clean platinum (111) surface, ordered monolayer of the carboxylic acid C13H26O2 (R-COOH → RCOO* + ½ H2, R = dodecyl) by optB88-vdW on rev-vdW-DF2 geometries (remark: not checked against measurements; a small difference, which magnifies errors) → ΔE_rxn per additional molecule for a coverage change from 3.75 to 4.28 nm⁻² (exothermic if negative) -1.8 eV, ΔE_rxn per additional molecule for a coverage change from 4.28 to 5.00 nm⁻² (exothermic if negative) -1.2 eV
rutile-structured SnO2(110) after surface fluorination to 9.3 F/nm², reaction Sn* + 4 F* + 3 iPrOH(g) → Sn vacancy + SnF(OiPr)3(g) + 3 HF(g) at a top Sn atom (originally bonded to 5 O and 1 F), periodic surface cell, 1.29 nm² in area by rev-vdW-DF2//r2SCAN+rVV10 (remark: r2SCAN+rVV10 missed its lab check on which materials etch; sensitive to the slab's thickness) → overall reaction energy per removed atom 5.25 eV
scission by aqueous OH⁻ of the Zr–N bond in a ZrF3-NH2 cluster modeling the oxidized surface of zirconium nitride, 3 extra explicit H2O, [etchant] = 1 M, hydrolysis pathway by PBE0-D3(BJ)/SMD//B3LYP-D4 (remark: this method missed its lab check; the metal has fewer neighbors than in many solids, so may react far more easily than its film; the metal may hold too few waters; ωB97M-V's barriers on metals are below measured ones) → Δ‡G at 25 °C (greatest increase from the reactants or any preceding local minimum) 44.1 kJ/mol, log₁₀(k_TST/s⁻¹) per bond (25 °C, [etchant] = 1 M) 5.1
CdI2-type hafnium(IV) sulfide, interstitial argon by DD-RSH-CAM (remark: this charge state isn't settled) → distance between Ar and its nearest neighbor S in the +2 charge state 2.67 Å, distance between Ar and its nearest neighbor S in the 0 charge state 2.81 Å
diffusion of the interstitial Cu in bulk WC-type TaN by GGA-PBEsol (remark: not checked against measurements; a path might leave an antisite behind) → migration energy 4.20 eV
normal spinel magnesium aluminium oxide, bismuth substitutional on aluminum, using elemental reference phases for the atomic chemical potentials by HSE06 hybrid DFT (remark: not checked against measurements) → formation energy E_f of the defect with charge -3 for a Fermi level at the top of the valence band 27.48 eV
Si3N4, recoiling Si atom, β-Si3N4 structure, bonded to 4 N, 182-atom cell at 0 K, kicked along [-0.9 -0.1 1 -0.09], 56° from pointing at a bonded neighbour, on a line that passes 1.3 Å from the N atom 3.0 Å ahead by r2SCAN molecular dynamics → maximum PKA displacement at a recoil energy of 32.6 eV 2.97 Å, maximum PKA displacement at a recoil energy of 39.1 eV 3.38 Å
O_i point defect near the interface of a-HfO2 on a-InGa3Zn2O8, in a-InGa3Zn2O8, 1.1 Å from interface 1, nearest neighbours 1 Hf + 1 O (q = +2) and 1 Ga + 1 Hf + 1 In (q = -2) by TASK (remark: one site in one model; the glass itself may hold the carrier; the same calculation in HSE06 missed its lab check) → thermodynamic transition level ε(+2/+1) relative to the valence band maximum of amorphous InGa3Zn2O8 0.54 eV, thermodynamic transition level ε(+1/0) relative to the valence band maximum of amorphous InGa3Zn2O8 0.82 eV
(111)-oriented CoSi2 with a bare surface ending in the atomic planes Si, Co, Si, surface Co atom (bonded to 7 Si, and to Ga of the adsorbate; 0.6 Å below the adsorbate-free surface's top heavy atom) beside reacted GaCl3 (split into Cl2Ga (on Co and Si) and Cl (on Co and Si)), adsorption density 0.91 nm⁻² by r2SCAN+rVV10 (remark: other products may be lower) → smallest bond length d(Co–Si) 2.27 Å, maximum bond distance r_max(Co–Si) 2.36 Å, bond length between surface Co and adsorbate Ga 2.27 Å
H/Si(100)-(2×1) with H-Si-Si-H dimers, etch step (*Si)2(*SiH)SiF + HF(g) + H2O(g) → (*Si)2SiF2 + *SiH2 + H2O(g) (HF breaking the Si-Si dimer bond, with H2O as the proton's relay; doped with P; P in place of a subsurface Si, two bonds from the site), simulation box with 1.18 nm² in-plane area by r2SCAN+rVV10 (remark: this method missed its lab check on barriers; a higher saddle may lie on the way; a state is metallic, and so sensitive to the k-mesh; for very heavy doping, and the dopant's effect is uncertain by about 0.1 eV; the saddle covers only part of the step) → activation energy from the adsorbed state 1.13 eV
baddeleyite-type hafnium(IV) oxide, yttrium substitutional on hafnium adjacent to a zirconium substitutional on hafnium, charge 0, spin 1/2, about C1 symmetry, nucleus: Zr with 7 O at 1.99 to 2.26 Å, part of the defect, 3.72 Å from the atom with the most spin by r2SCAN on HSE06 geometries → atomic spin population (Voronoi partitioning) -0.002 electrons
CH3OH on the (0001) face of ruthenium precovered by N,N′-dimethylacetamidinate at 3.1 per nm², 1.59 nm² cell, Me-amd: N,N'-dimethylacetamidinate by RPBE//rev-vdW-DF2 (remark: the same calculation in rev-vdW-DF2 missed its lab check on clean surfaces) → adsorption energy ΔE_ads (exothermic negative) 0.12 eV
vanadium trialuminide (I4/mmm, tetragonal), interstitial carbon adjacent to an aluminum vacancy, vacant Al 2b site, D0_22 (TiAl3-type) lattice by RPBE + defect scattering theory (remark: not checked against measurements; only the initial slope, as a whole at.% may add far less) → Tr(Δρ0)/(3c) (c → 0) 71.4 μΩ cm per at.%
amorphous Al2O3 on β-Ga2O3(-201), O atom (bonded to 3 Al at 1.76 to 1.84 Å; 2.4 Å from the defect's centre; 1.0 Å into the amorphous Al2O3 from the interface) at an O vacancy (charge 0; 1.9 Å into the amorphous Al2O3 from the interface) in a stack by PBEsol ΔSCF on HSE06 geometries (remark: atoms' shifts narrowly missed their lab check; one small model of the interface; the glass has partly ordered) → O 1s core-level shift relative to the same atom in the defect-free structure -0.06 eV, O 1s core-level shift in the initial-state approximation, with respect to the same atom in the absence of the defect 0.28 eV, screening part of the defect-induced O 1s core-level shift (same atom, with vs. without the defect) -0.34 eV
hydroxylated α-Al2O3(0001) slab carrying 15.3 bridging OH groups per square nanometre, reaction O-H* + TiCp(NMe2)3 → O-Ti(C5H5)(NMe2)2* + HNMe2 (first ligand exchange), simulation box cross-sectional area: 1.37 nm2 by HSE06-D3(BJ)//r2SCAN+rVV10 (remark: r2SCAN+rVV10 missed its lab check on barriers; a lower path may exist) → activation energy from the adsorbed state 1.56 eV, transition state energy ETS referenced to the non-interacting reactants 0.43 eV, E(TS) − E(adsorbed products) 0.09 eV
product complex of the gas-phase protolysis Ru(Me-amd)2(CO)2 + HI → Ru(Me-amd)I(CO)2 + HMe-amd, singlet; HMe-amd: N,N'-dimethylacetamidine, Me-amd: N,N'-dimethylacetamidinate by ωB97X-D3(BJ) → Ru–N distance (bond broken in the reaction) 2.17 Å, Ru-N Mayer bond order (bond broken by the reaction) 0.38, H–I distance (bond broken in the reaction) 2.51 Å, H-I Mayer bond order (bond broken by the reaction) 0.13, separation of the ruthenium and iodine atoms between which the reaction forms a bond 2.70 Å, Mayer bond order of the new Ru–I bond made by the reaction 0.82
hydroxylated anatase TiO2(001), with 4.7 terminal OH per nm², surface Ti atom (bonded to 5 O, and to O of the adsorbate; 1.5 Å below the adsorbate-free surface's top heavy atom) beside the adsorbed product of the step O-H* + Ti(OMe)4 → O-Ti(OMe)3* + MeOH, coverage 0.78 per nm² by HSE06 ΔSCF on r2SCAN+rVV10 geometries (remark: its lab check passed, but had no case like this; the real surface's full reconstruction is left out; the product may have lower forms; less sure for a transition metal in a compound) → Ti 2p3/2 chemical shift referenced to the substrate's own Ti 2p3/2 line -0.12 eV
non-crystalline Ga-Zn oxide of metal composition Ga:Zn = 1:5, Zn atom (bonded to 4 O; 3.23 Å from the defect) at interstitial H (charge -1; as H on metal; nearest metals Zn at 1.6 Å, Zn at 1.8 Å, Zn at 3.1 Å, Zn at 3.2 Å and Ga at 3.3 Å) by r2SCAN meta-GGA (remark: such values missed their lab check; a learned potential made the glass; usually not the lowest form at this charge) → ⁶⁷Zn quadrupole coupling constant (C_Q) -18.9 MHz, EFG asymmetry parameter η 0.73
wurtzite AlN with Mg on 25% of the cation sites and Hf on 25% of the cation sites, with the dopants filling adjacent basal planes in turn, stress-free, Al24Mg12Hf12N48 cell by GGA-PBEsol → static dielectric constant perpendicular to c at fixed strain 10.01, ε33^S (static) 11.17
bare Ni(111), ordered monolayer of the phosphonic acid C12H27O3P (R-PO(OH)2 → RPO3* + H2, R = dodecyl), 3.21 molecules per nm², 1 per cell by optB88-vdW on rev-vdW-DF2 geometries (remark: not checked against measurements; uncertain by about 0.2 μB) → ΔM_spin of the FM slab upon adsorption 0.4 μB per molecule
non-crystalline In-Ga oxide of metal composition In:Ga = 1:5, O atom (bonded to 3 Ga; 2.79 Å from the defect) at an O vacancy holding one H (charge +1; as H on metal; the missing O was bonded to 3 Ga; nearest metals Ga at 1.9 Å, Ga at 2.1 Å, Ga at 2.4 Å, Ga at 3.4 Å and Ga at 3.6 Å) by LAK on r2SCAN geometries (remark: such values missed their lab check; a learned potential made the glass; includes a lasting rearrangement of the glass) → ¹⁷O C_Q 5.11 MHz
2-atom bismuth cluster supported on monolayer SnS2 in the 1T phase, lowest-energy geometry found, no chemical reaction with the support by HSE06+D3(BJ)//r2SCAN+rVV10 (remark: the same calculation in r2SCAN+rVV10 missed its lab check) → cohesive energy per atom of the adsorbed cluster, including its bonding to the surface, vs. free atoms (positive = bound) 1.52 eV
the gas-phase dissociative electron attachment e⁻ + In(NH2)(NHtBu)2 → In(NH2)(NHtBu) + NHtBu⁻ by PBE0-D3(BJ)//ωB97X-D3(BJ) (remark: not checked against measurements) → thermodynamic threshold energy at 0 K 2.03 eV
the reaction MoO2Br2(g) + 8/3 SiH3CH3(g) → MoSi2(s) + 2/3 SiBr3CH3(g) + 2 CO(g) + 7 H2(g) by ωB97M-V with measured sublimation enthalpies and rev-vdW-DF2's formation energy of the solid (remark: this method missed its lab check) → heat of reaction at 298 K (ΔH) -0.41 eV